Calculated properties

* Ti2CrPt9 (P4/mmm), Mo(Cr), 1 in 4: r2SCAN density of states within about 0.4 eV of the Fermi level 0.620 states/eV per atom, spin polarisation near the Fermi level 35.61 %, largest spin moment on one atom 3.649 μB
* Au3Sn3Bi2Sb (P1): vdW-DF2 density of states within about 0.4 eV of the Fermi level 0.479 states/eV per atom
* Pt2Pd7 (P-62m), neutral V(Pt), 27-atom cell: HSE06 density of states within about 0.4 eV of the Fermi level 1.080 states/eV per atom
* alpha-TiCu4: HSE06 density of states within about 0.4 eV of the Fermi level 0.395 states/eV per atom
* MgLaSn (P-62m), Zr(La), 1 in 9: r2SCAN density of states within about 0.4 eV of the Fermi level 0.719 states/eV per atom
* B2 PdCu (Pm-3m): r²SCAN+SOC density of states within about 0.4 eV of the Fermi level 0.966 states/eV per atom
* Cr3NAs (I4/mcm): HSE06 density of states within about 0.4 eV of the Fermi level 0.350 states/eV per atom, spin polarisation near the Fermi level 60.13 %, largest spin moment on one atom 3.162 μB
* Hf4GeC2S (P-6m2), neutral Hf(i), 32-atom cell: PBEsol density of states within about 0.4 eV of the Fermi level 0.344 states/eV per atom
* Zr2VSe6 (C2/m): r²SCAN+D3(BJ) density of states within about 0.4 eV of the Fermi level 0.375 states/eV per atom, spin polarisation near the Fermi level 66.39 %, largest spin moment on one atom 1.429 μB
* Ag3Cu2Al3 (P3m1), neutral Al(Cu) (next to 3 Ag and 9 Cu), 32-atom cell: PBEsol density of states within about 0.4 eV of the Fermi level 0.310 states/eV per atom
* ZrCuGe (I4/mmm), Si(Ge), 1 in 10: r2SCAN density of states within about 0.4 eV of the Fermi level 0.317 states/eV per atom
* Pt3In2 (P6_3/mmc), Ca(Pt), 1 in 24: r²SCAN+SOC density of states within about 0.4 eV of the Fermi level 0.279 states/eV per atom
* ZrRh6Ge4 (P-6m2), neutral V(Ge) (9-fold site), 33-atom cell: PBEsol density of states within about 0.4 eV of the Fermi level 0.578 states/eV per atom
* Sc6As3PS2 (C2/m), neutral Sc(i), 36-atom cell: HSE12 density of states within about 0.4 eV of the Fermi level 0.301 states/eV per atom
* Ni3Cu3S8 (R-3m), neutral Ni vacancy, 28-atom cell: r²SCAN+rVV10 density of states within about 0.4 eV of the Fermi level 0.637 states/eV per atom
* Zr2Ta3WC6 (P-3m1): r²SCAN+rVV10 density of states within about 0.4 eV of the Fermi level 0.301 states/eV per atom